Relaxed structures from a DFT study of Cu(acac)2 adsorbed on Al-terminated θ-CuAl2(001)

They can include metastable forms and reference structures, such as a clean host or a free molecule. Learned potentials proposed many of the starting structures, and made any amorphous part.

A slab (Al80C10Cu31H14O4), relaxed in rev-vdW-DF2 with the first 60 atoms held:
139
Lattice="13.5152 0 0 0 13.5152 0 0 0 25" pbc="T T F"
Al 2.275 0.068 6
Al 5.474 0.428 6
Al 13.447 2.275 6
Al 3.131 2.635 6
Al 7.681 2.771 6
Al 10.88 3.131 6
Al 5.338 4.978 6
Al 8.537 5.338 6
Al 13.087 5.474 6
Al 2.771 5.834 6
Al 10.744 7.681 6
Al 0.428 8.041 6
Al 4.978 8.177 6
Al 8.177 8.537 6
Al 2.635 10.384 6
Al 5.834 10.744 6
Al 10.384 10.88 6
Al 0.068 11.24 6
Al 8.041 13.087 6
Al 11.24 13.447 6
Cu 0 0 7.218
Cu 9.461 1.352 7.218
Cu 5.406 2.703 7.218
Cu 1.352 4.055 7.218
Cu 10.812 5.406 7.218
Cu 6.758 6.758 7.218
Cu 2.703 8.109 7.218
Cu 12.164 9.461 7.218
Cu 8.109 10.812 7.218
Cu 4.055 12.164 7.218
Al 3.987 0.924 8.435
Al 7.186 1.284 8.435
Al 11.736 1.419 8.435
Al 1.419 1.779 8.435
Al 9.393 3.627 8.435
Al 12.591 3.987 8.435
Al 3.627 4.122 8.435
Al 6.826 4.482 8.435
Al 1.284 6.33 8.435
Al 4.482 6.69 8.435
Al 9.033 6.826 8.435
Al 12.232 7.186 8.435
Al 6.69 9.033 8.435
Al 9.889 9.393 8.435
Al 0.924 9.529 8.435
Al 4.122 9.889 8.435
Al 12.096 11.736 8.435
Al 1.779 12.096 8.435
Al 6.33 12.232 8.435
Al 9.529 12.591 8.435
Cu 0 0 9.653
Cu 9.461 1.352 9.653
Cu 5.406 2.703 9.653
Cu 1.352 4.055 9.653
Cu 10.812 5.406 9.653
Cu 6.758 6.758 9.653
Cu 2.703 8.109 9.653
Cu 12.164 9.461 9.653
Cu 8.109 10.812 9.653
Cu 4.055 12.164 9.653
Al 2.3 0.135 10.795
Al 13.457 2.281 10.827
Al 10.916 3.128 10.794
Al 8.519 5.305 10.804
Al 13.12 5.497 10.796
Al 10.756 7.679 10.846
Al 0.438 8.021 10.799
Al 4.976 8.158 10.806
Al 8.207 8.504 10.791
Al 2.59 10.402 10.778
Al 5.837 10.713 10.797
Al 10.4 10.887 10.822
Al 0.064 11.246 10.82
Al 8.016 13.099 10.776
Al 11.238 13.436 10.827
Al 5.486 0.432 10.864
Al 3.148 2.703 10.876
Al 7.678 2.751 10.86
Al 5.293 4.997 10.86
Al 2.791 5.831 10.859
Cu 13.511 0.005 12.133
Cu 9.477 1.363 12.126
Cu 5.367 2.691 12.091
Cu 1.365 4.045 12.115
Cu 10.843 5.438 12.114
Cu 6.702 6.742 12.149
Cu 2.721 8.116 12.087
Cu 12.165 9.441 12.138
Cu 8.142 10.785 12.093
Cu 4.07 12.19 12.115
Al 4.167 9.94 13.02
Al 6.433 12.295 13.006
Al 11.781 1.533 13.069
Al 1.532 1.715 13.062
Al 9.428 3.661 13.081
Al 12.608 4.027 13.109
Al 6.93 4.504 13.114
Al 9.016 6.802 13.107
Al 12.475 7.123 13.058
Al 6.717 9.073 13.078
Al 9.862 9.286 13.074
Al 0.936 9.563 13.06
Al 12.036 11.745 13.093
Al 1.771 12.051 13.059
Al 9.545 12.582 13.078
Al 1.458 6.277 13.234
Al 4.015 0.831 13.322
Al 7.32 1.254 13.303
Al 4.655 7.266 13.453
Al 3.194 3.903 13.807
Cu 5.614 2.827 14.396
O 2.706 5.614 14.474
O 4.643 0.659 15.039
C 3.686 6.523 15.146
O 7.309 1.59 15.162
H 2.298 8.225 15.169
O 4.006 3.528 15.423
H 3.718 11.764 15.725
C 2.89 7.611 15.866
C 5.004 13.429 16.039
C 7.328 0.841 16.243
C 4.459 5.77 16.159
C 4.538 4.435 16.319
H 9.437 0.563 16.374
H 3.578 8.285 16.399
C 3.983 12.46 16.543
C 6.268 0.025 16.643
H 2.206 7.153 16.603
H 3.057 12.997 16.806
H 4.957 6.387 16.91
C 8.606 0.901 17.018
H 6.069 3.141 17.121
H 8.828 1.947 17.288
H 4.337 11.884 17.406
C 5.232 3.771 17.468
H 6.432 12.932 17.533
H 8.578 0.287 17.925
H 4.532 3.107 18.001
H 5.627 4.513 18.174
